Relaxed structures from a DFT study of S on Sb's site at the Ga core of the 90° Shockley partial in GaSb (F-43m)

They can include metastable forms and reference structures, such as a clean host or a free molecule. Learned potentials proposed many of the starting structures, and made any amorphous part.

The defect in the dipole's cell (Ga288SSb287, net moment 1 μB), relaxed in r2SCAN:
576
Lattice="21.2393 -21.3152 0.0118 23.7565 21.3152 -0.032 0 0 17.3492" pbc="T T T"
Sb 22.123 -18.205 0.013
Ga 24.599 -17.306 0.013
Sb 24.488 -14.65 0.01
Sb 16.972 -14.64 0.008
Ga 19.481 -13.748 0.013
Ga 26.952 -13.714 0.005
Sb 11.88 -11.099 0.018
Sb 19.443 -11.083 0.01
Sb 26.92 -11.074 0.003
Ga 21.953 -10.204 0.009
Sb 29.428 -7.559 -0.001
Sb 21.987 -7.544 0.011
Ga 24.496 -6.653 0.008
Ga 31.922 -6.704 0.018
Ga 9.301 -6.628 0.016
Ga 16.979 -6.645 0.001
Sb 31.968 -4.056 0.017
Sb 9.206 -3.962 0.019
Sb 17.109 -3.979 -0.001
Sb 24.618 -3.993 0.011
Ga 4.146 -3.107 0.016
Ga 19.663 -3.11 0.006
Ga 27.133 -3.098 0.007
Sb 20.019 -0.464 0.007
Ga 22.535 0.447 0.001
Ga 1.234 0.451 0.035
Sb 22.842 3.097 0.005
Sb 38.348 3.055 -0.003
S 15.486 3.285 0.015
Ga 17.825 4.021 0.017
Ga 25.375 4.006 0.008
Ga 40.843 4.014 -0.014
Sb 33.095 6.602 0.013
Sb 18.017 6.663 0.012
Sb 25.497 6.663 0.004
Ga 20.529 7.531 0.002
Ga 28.023 7.541 0.008
Ga 35.627 7.519 -0.01
Sb 13.124 10.197 -0.013
Sb 20.555 10.187 0.001
Sb 28.06 10.206 0
Ga 15.614 11.043 0.015
Ga 23.046 11.093 -0.006
Ga 30.579 11.092 0.01
Sb 15.59 13.672 0.043
Sb 23.016 13.753 -0.012
Sb 30.553 13.763 -0.006
Ga 18.056 14.579 -0.024
Ga 25.509 14.65 -0.013
Sb 25.407 17.309 -0.021
Ga 20.408 18.185 -0.026
Sb 3.775 -0.45 0.101
Ga 8.616 0.429 0.085
Ga 33.074 3.909 0.052
Ga 34.47 -3.268 0.152
Ga 14.918 0.816 0.318
Sb 34.992 -0.687 0.604
Ga 12.626 0.732 1.337
Sb 37.605 -0.656 1.927
Sb 13.226 -3.868 2
Sb 11.896 3.206 1.99
Sb 30.624 -11.089 2.149
Ga 13.171 -6.558 2.094
Ga 15.843 -3.021 2.121
Ga 26.307 0.45 2.13
Ga 42.516 0.47 2.137
Ga 21.596 4.002 2.146
Ga 7.032 4.06 2.127
Ga 14.343 4.114 2.06
Sb 14.384 6.735 2.133
Ga 9.407 7.603 2.101
Sb 21.654 17.289 2.144
Ga 24.122 18.195 2.145
Sb 18.388 -18.193 2.177
Ga 20.877 -17.291 2.182
Sb 20.752 -14.638 2.178
Sb 28.186 -14.618 2.157
Ga 15.657 -13.795 2.178
Ga 23.245 -13.752 2.176
Sb 15.652 -11.105 2.171
Sb 23.203 -11.096 2.174
Ga 33.123 -10.277 2.167
Ga 10.62 -10.168 2.191
Ga 18.174 -10.203 2.182
Ga 25.692 -10.196 2.176
Sb 33.112 -7.654 2.174
Sb 10.632 -7.469 2.179
Sb 18.212 -7.527 2.187
Sb 25.722 -7.545 2.176
Ga 35.597 -6.835 2.249
Ga 20.743 -6.657 2.182
Ga 28.217 -6.66 2.169
Sb 5.452 -3.971 2.195
Sb 20.872 -3.993 2.19
Sb 28.322 -4.006 2.176
Ga 38.018 -3.265 2.15
Ga 23.403 -3.095 2.179
Ga 30.825 -3.142 2.2
Ga 7.959 -3.026 2.23
Sb 31.134 -0.486 2.164
Sb 16.399 -0.387 2.2
Sb 23.744 -0.446 2.169
Ga 18.901 0.432 2.202
Sb 4.599 3.101 2.173
Sb 19.075 3.088 2.16
Sb 26.633 3.1 2.163
Ga 36.936 3.86 2.159
Ga 29.212 3.954 2.177
Sb 29.295 6.632 2.167
Sb 36.887 6.569 2.153
Sb 21.753 6.653 2.171
Ga 31.841 7.497 2.201
Ga 16.859 7.586 2.187
Ga 24.258 7.558 2.169
Sb 16.856 10.208 2.188
Sb 24.298 10.217 2.165
Sb 31.866 10.194 2.175
Ga 19.335 11.093 2.169
Ga 26.806 11.112 2.164
Sb 19.292 13.736 2.162
Sb 26.784 13.775 2.159
Ga 21.765 14.638 2.157
Ga 29.293 14.678 2.165
Sb 23.78 20.854 2.158
Sb 35.589 -4.218 2.319
Ga 5.085 0.457 2.251
Sb 34.294 3.017 2.266
Sb 7.677 -0.361 2.415
Ga 33.618 0.438 2.539
Sb 12.684 -0.365 3.85
Ga 12.074 -2.968 4.212
Sb 41.243 -0.464 4.248
Ga 38.669 0.447 4.195
Sb 15.454 3.086 4.248
Ga 10.698 4.13 4.233
Sb 16.97 -14.652 4.342
Sb 24.483 -14.651 4.346
Ga 19.48 -13.758 4.345
Ga 26.959 -13.758 4.341
Sb 19.447 -11.095 4.343
Sb 26.909 -11.112 4.341
Ga 14.391 -10.162 4.328
Ga 21.957 -10.212 4.343
Ga 29.389 -10.235 4.326
Sb 21.993 -7.553 4.343
Sb 29.389 -7.603 4.339
Sb 14.408 -7.465 4.302
Ga 31.884 -6.809 4.341
Ga 24.497 -6.652 4.343
Ga 16.949 -6.591 4.344
Sb 24.622 -3.997 4.342
Ga 19.616 -3.086 4.349
Ga 27.13 -3.1 4.345
Sb 27.432 -0.452 4.336
Ga 1.25 0.461 4.33
Sb 22.829 3.104 4.319
Sb 38.316 3.093 4.316
Sb 8.234 3.225 4.314
Ga 25.371 4 4.322
Ga 40.839 4.001 4.307
Sb 18.039 6.641 4.346
Sb 10.656 6.749 4.251
Sb 25.509 6.665 4.33
Ga 20.527 7.537 4.341
Ga 35.626 7.502 4.332
Ga 13.142 7.564 4.321
Ga 28.036 7.556 4.328
Sb 13.131 10.195 4.327
Sb 20.561 10.187 4.333
Sb 28.084 10.23 4.326
Ga 23.047 11.094 4.335
Ga 30.609 11.139 4.334
Sb 23.011 13.749 4.327
Sb 30.619 13.83 4.325
Ga 18.054 14.597 4.34
Ga 25.501 14.642 4.325
Sb 25.386 17.297 4.316
Ga 20.411 18.199 4.309
Sb 22.131 -18.2 4.351
Ga 24.606 -17.3 4.354
Sb 11.88 -11.111 4.352
Ga 9.386 -6.502 4.356
Sb 31.911 -4.193 4.353
Sb 39.218 -4.072 4.351
Sb 17.034 -3.909 4.351
Sb 9.411 -3.788 4.356
Ga 4.114 -3.117 4.351
Sb 3.76 -0.457 4.353
Sb 19.98 -0.441 4.426
Ga 15.169 0.418 4.382
Ga 29.952 0.402 4.355
Ga 22.528 0.452 4.361
Sb 30.436 3.045 4.372
Ga 17.928 3.991 4.352
Sb 33.091 6.583 4.398
Ga 15.62 11.038 4.368
Sb 15.602 13.66 4.397
Ga 34.356 -3.296 4.472
Ga 33.053 3.883 4.452
Ga 8.791 0.653 4.687
Sb 33.93 -0.722 4.906
Ga 11.075 0.648 5.682
Sb 31.278 -0.591 6.405
Sb 37.699 -0.502 6.435
Ga 42.499 0.455 6.426
Sb 11.825 3.134 6.374
Ga 14.301 4.009 6.446
Ga 9.429 7.584 6.446
Sb 18.364 -18.204 6.514
Ga 20.862 -17.305 6.52
Sb 20.741 -14.646 6.519
Sb 28.194 -14.613 6.52
Ga 23.238 -13.763 6.518
Ga 15.698 -13.748 6.509
Sb 15.671 -11.074 6.493
Sb 23.193 -11.106 6.517
Sb 30.635 -11.098 6.488
Ga 33.127 -10.262 6.51
Ga 10.62 -10.173 6.52
Ga 18.189 -10.189 6.505
Ga 25.683 -10.209 6.508
Sb 25.706 -7.559 6.515
Sb 33.116 -7.634 6.522
Sb 10.631 -7.474 6.521
Sb 18.222 -7.523 6.498
Ga 20.75 -6.656 6.507
Ga 28.199 -6.682 6.51
Ga 13.163 -6.551 6.487
Sb 5.43 -4.004 6.507
Sb 20.873 -3.999 6.503
Sb 28.285 -4.039 6.52
Sb 13.21 -3.854 6.473
Ga 30.766 -3.171 6.488
Ga 37.968 -3.166 6.502
Ga 23.402 -3.099 6.506
Ga 7.923 -3.05 6.505
Sb 23.739 -0.451 6.516
Ga 26.248 0.469 6.503
Sb 4.612 3.117 6.506
Sb 19.124 3.087 6.517
Sb 26.6 3.115 6.503
Ga 21.633 3.988 6.504
Ga 29.162 3.998 6.504
Ga 37.024 3.976 6.521
Ga 7.062 4.068 6.514
Sb 21.758 6.648 6.506
Sb 36.945 6.648 6.499
Sb 14.337 6.652 6.485
Sb 29.274 6.663 6.507
Ga 16.821 7.53 6.515
Ga 24.262 7.546 6.501
Ga 31.814 7.536 6.534
Sb 16.846 10.168 6.53
Sb 24.301 10.206 6.499
Sb 31.857 10.219 6.511
Ga 19.328 11.063 6.503
Ga 26.807 11.095 6.497
Sb 19.299 13.707 6.495
Sb 26.776 13.757 6.49
Ga 21.764 14.645 6.493
Ga 29.281 14.651 6.489
Sb 21.659 17.302 6.484
Ga 24.13 18.208 6.486
Sb 23.809 20.871 6.469
Ga 35.599 -6.796 6.572
Sb 35.572 -4.172 6.621
Ga 15.804 -3.005 6.556
Sb 7.339 -0.434 6.613
Ga 18.671 0.447 6.586
Ga 4.86 0.454 6.557
Sb 34.506 3.037 6.619
Sb 16.07 -0.346 6.737
Ga 35.248 0.458 6.856
Sb 11.076 -0.415 8.193
Ga 11.708 -3.008 8.549
Ga 30.014 0.429 8.542
Sb 14.438 -7.514 8.635
Sb 39.211 -4.098 8.648
Sb 41.393 -0.467 8.633
Ga 38.908 0.431 8.567
Ga 10.691 4.09 8.564
Sb 10.65 6.714 8.61
Ga 13.132 7.556 8.65
Sb 22.136 -18.203 8.688
Ga 24.615 -17.306 8.689
Sb 24.494 -14.651 8.685
Sb 16.971 -14.638 8.683
Ga 19.479 -13.743 8.688
Ga 26.961 -13.719 8.679
Sb 11.875 -11.103 8.693
Sb 19.437 -11.078 8.685
Sb 26.925 -11.078 8.677
Ga 14.398 -10.195 8.665
Ga 21.949 -10.204 8.683
Ga 29.416 -10.207 8.659
Sb 29.429 -7.564 8.674
Sb 21.977 -7.545 8.686
Ga 24.483 -6.654 8.682
Ga 31.924 -6.714 8.69
Ga 9.301 -6.624 8.69
Ga 16.976 -6.644 8.675
Sb 31.958 -4.065 8.681
Sb 9.211 -3.958 8.691
Sb 17.098 -3.983 8.671
Sb 24.596 -3.996 8.686
Ga 4.152 -3.101 8.691
Ga 19.651 -3.111 8.679
Ga 27.103 -3.094 8.675
Sb 20.005 -0.464 8.678
Sb 27.453 -0.452 8.654
Ga 1.242 0.453 8.711
Ga 22.518 0.453 8.666
Sb 8.277 3.106 8.661
Sb 22.848 3.1 8.679
Sb 30.429 3.073 8.659
Sb 38.347 3.058 8.674
Sb 15.516 3.235 8.677
Ga 33.042 3.884 8.727
Ga 25.375 4.006 8.679
Ga 40.842 4.016 8.662
Ga 17.991 4.058 8.68
Sb 33.087 6.586 8.689
Sb 18.07 6.688 8.682
Sb 25.497 6.664 8.677
Ga 28.021 7.545 8.68
Ga 35.617 7.513 8.663
Ga 20.554 7.568 8.675
Sb 13.129 10.18 8.657
Sb 20.577 10.213 8.675
Sb 28.061 10.209 8.673
Ga 15.612 11.048 8.697
Ga 23.064 11.11 8.667
Ga 30.579 11.093 8.683
Sb 15.586 13.681 8.732
Sb 23.026 13.765 8.661
Sb 30.554 13.764 8.667
Ga 18.055 14.578 8.656
Ga 25.517 14.657 8.66
Sb 25.414 17.314 8.653
Ga 20.406 18.183 8.655
Ga 34.452 -3.267 8.831
Sb 3.784 -0.445 8.777
Ga 8.607 0.429 8.751
Ga 14.946 0.677 9.01
Sb 34.942 -0.683 9.292
Ga 12.661 0.654 10.008
Sb 37.586 -0.646 10.584
Sb 13.223 -3.863 10.675
Sb 11.884 3.144 10.702
Sb 18.393 -18.192 10.849
Sb 28.196 -14.623 10.833
Ga 23.246 -13.753 10.849
Sb 15.645 -11.106 10.844
Sb 23.201 -11.098 10.846
Sb 30.632 -11.103 10.825
Ga 33.135 -10.302 10.844
Ga 25.69 -10.201 10.847
Sb 33.119 -7.674 10.843
Sb 25.714 -7.55 10.846
Ga 28.208 -6.666 10.837
Ga 13.168 -6.553 10.767
Sb 28.299 -4.013 10.838
Ga 38.001 -3.254 10.828
Ga 15.849 -3.045 10.82
Sb 31.053 -0.489 10.783
Ga 26.212 0.461 10.811
Ga 42.529 0.472 10.814
Sb 19.146 3.095 10.846
Ga 36.924 3.85 10.833
Ga 29.184 3.97 10.849
Ga 7.056 4.055 10.81
Ga 14.285 4.148 10.831
Sb 29.284 6.643 10.847
Sb 36.878 6.563 10.826
Sb 21.763 6.655 10.844
Sb 14.358 6.753 10.846
Ga 9.423 7.586 10.778
Ga 16.851 7.564 10.848
Ga 24.262 7.562 10.845
Sb 24.305 10.221 10.84
Sb 31.864 10.193 10.849
Ga 19.334 11.091 10.843
Ga 26.81 11.116 10.84
Sb 19.294 13.735 10.838
Sb 26.788 13.779 10.834
Ga 21.768 14.636 10.831
Ga 29.296 14.681 10.839
Sb 21.659 17.288 10.819
Ga 24.126 18.195 10.819
Sb 23.789 20.855 10.834
Ga 20.882 -17.29 10.853
Sb 20.753 -14.637 10.85
Ga 15.65 -13.798 10.852
Ga 10.618 -10.168 10.865
Ga 18.167 -10.2 10.859
Sb 10.631 -7.469 10.853
Sb 18.2 -7.523 10.87
Ga 35.589 -6.812 10.937
Ga 20.732 -6.658 10.858
Sb 5.458 -3.968 10.868
Sb 20.851 -3.996 10.868
Ga 23.378 -3.095 10.855
Ga 30.797 -3.149 10.852
Ga 7.965 -3.023 10.905
Sb 16.412 -0.43 10.908
Sb 23.677 -0.444 10.859
Ga 18.903 0.441 10.88
Ga 5.095 0.458 10.928
Sb 34.272 2.996 10.946
Sb 4.616 3.103 10.852
Sb 26.604 3.105 10.852
Ga 21.64 4.001 10.851
Ga 31.834 7.496 10.872
Sb 16.859 10.193 10.859
Sb 35.561 -4.184 11.018
Sb 7.688 -0.359 11.091
Ga 33.513 0.429 11.22
Sb 12.672 -0.386 12.542
Ga 12.074 -2.981 12.899
Sb 41.243 -0.465 12.915
Ga 29.869 0.432 12.933
Ga 38.668 0.445 12.85
Ga 10.722 4.097 12.919
Sb 10.661 6.725 12.937
Sb 22.133 -18.202 13.023
Ga 24.608 -17.303 13.026
Sb 16.968 -14.652 13.014
Sb 24.482 -14.654 13.019
Ga 19.479 -13.76 13.017
Ga 26.959 -13.764 13.013
Sb 11.878 -11.111 13.026
Sb 19.444 -11.097 13.016
Sb 26.906 -11.119 13.012
Ga 14.389 -10.161 13.003
Ga 21.954 -10.215 13.016
Ga 29.386 -10.246 12.993
Sb 21.987 -7.556 13.016
Sb 29.38 -7.617 13.004
Sb 14.405 -7.465 12.977
Ga 31.881 -6.847 13.004
Ga 24.49 -6.657 13.013
Ga 16.945 -6.59 13.039
Ga 9.386 -6.505 13.031
Sb 31.877 -4.233 12.997
Sb 39.217 -4.068 13.02
Sb 24.607 -4.002 13.012
Sb 9.411 -3.793 13.033
Ga 4.118 -3.117 13.024
Ga 19.609 -3.088 13.036
Ga 27.113 -3.106 13.007
Sb 3.769 -0.457 13.03
Sb 27.372 -0.453 12.994
Ga 1.258 0.46 13.006
Sb 15.447 3.088 12.998
Sb 22.819 3.106 13.042
Sb 30.423 3.054 13.037
Sb 38.318 3.09 12.983
Sb 8.243 3.23 13.018
Ga 17.925 3.986 13
Ga 25.36 4.007 13.023
Ga 40.841 4.002 12.976
Sb 18.037 6.636 13.014
Sb 25.505 6.67 13.012
Ga 20.525 7.534 13.009
Ga 35.624 7.501 13.006
Ga 13.137 7.564 13.024
Ga 28.032 7.563 13.009
Sb 13.129 10.194 13.029
Sb 20.562 10.185 13.006
Sb 28.082 10.235 13.006
Ga 15.621 11.032 13.033
Ga 23.048 11.092 13.008
Ga 30.608 11.14 13.008
Sb 23.013 13.748 13.001
Sb 30.618 13.83 13
Ga 18.055 14.599 13.013
Ga 25.503 14.641 12.999
Sb 25.39 17.297 12.991
Ga 20.412 18.199 12.98
Sb 17.026 -3.908 13.06
Sb 19.968 -0.442 13.112
Ga 15.156 0.418 13.057
Ga 22.507 0.455 13.063
Ga 33.049 3.887 13.126
Sb 33.086 6.586 13.071
Sb 15.605 13.656 13.067
Ga 34.29 -3.292 13.183
Ga 8.793 0.657 13.372
Sb 33.795 -0.698 13.679
Ga 11.076 0.63 14.372
Sb 31.168 -0.669 14.95
Sb 37.682 -0.497 15.086
Ga 42.496 0.455 15.094
Sb 11.854 3.111 15.098
Ga 9.421 7.588 15.112
Sb 23.807 20.869 15.14
Sb 18.362 -18.205 15.184
Ga 20.859 -17.306 15.19
Sb 20.739 -14.649 15.191
Sb 28.187 -14.611 15.198
Ga 23.235 -13.765 15.19
Ga 15.701 -13.746 15.182
Sb 15.672 -11.074 15.167
Sb 23.19 -11.109 15.189
Sb 30.629 -11.095 15.16
Ga 10.621 -10.173 15.195
Ga 18.192 -10.195 15.183
Ga 25.679 -10.216 15.179
Ga 33.118 -10.249 15.193
Sb 25.699 -7.567 15.184
Sb 33.111 -7.625 15.2
Sb 10.632 -7.475 15.196
Sb 18.227 -7.53 15.179
Ga 35.599 -6.802 15.237
Ga 20.754 -6.659 15.185
Ga 28.193 -6.705 15.178
Ga 13.166 -6.556 15.168
Sb 28.258 -4.062 15.183
Sb 5.428 -4.007 15.183
Sb 20.881 -4.001 15.181
Sb 13.206 -3.861 15.161
Ga 30.752 -3.27 15.154
Ga 37.963 -3.162 15.166
Ga 7.923 -3.056 15.181
Ga 23.41 -3.102 15.186
Sb 23.751 -0.455 15.201
Ga 4.865 0.452 15.239
Ga 26.262 0.471 15.189
Sb 4.6 3.114 15.186
Sb 19.041 3.087 15.212
Sb 26.607 3.117 15.188
Ga 14.341 3.987 15.221
Ga 21.58 3.993 15.215
Ga 29.164 3.998 15.179
Ga 37.036 3.98 15.191
Ga 7.044 4.07 15.197
Sb 14.351 6.639 15.203
Sb 21.746 6.647 15.182
Sb 29.277 6.664 15.183
Sb 36.948 6.651 15.172
Ga 16.827 7.535 15.178
Ga 24.255 7.545 15.181
Ga 31.815 7.541 15.208
Sb 16.846 10.168 15.198
Sb 24.295 10.204 15.177
Sb 31.856 10.223 15.185
Ga 19.329 11.06 15.174
Ga 26.803 11.095 15.175
Sb 19.3 13.705 15.167
Sb 26.773 13.756 15.167
Ga 21.765 14.642 15.167
Ga 29.279 14.649 15.164
Sb 21.661 17.3 15.155
Ga 24.131 18.206 15.158
Sb 35.57 -4.175 15.289
Ga 15.788 -2.978 15.267
Sb 7.347 -0.437 15.297
Ga 18.673 0.444 15.27
Sb 34.516 3.053 15.287
Sb 16.067 -0.29 15.425
Ga 35.236 0.473 15.549
Sb 11.092 -0.423 16.883
Ga 11.705 -3.021 17.236
Ga 38.893 0.421 17.236
Ga 10.661 4.119 17.221
Ga 14.403 -10.197 17.341
Ga 29.41 -10.201 17.331
Sb 14.442 -7.518 17.313
Sb 39.214 -4.097 17.31
Sb 27.558 -0.457 17.29
Sb 41.385 -0.466 17.299
Ga 30.151 0.438 17.257
Sb 8.265 3.106 17.338
Sb 30.47 3.086 17.318
Sb 10.639 6.737 17.282
Ga 13.121 7.577 17.331
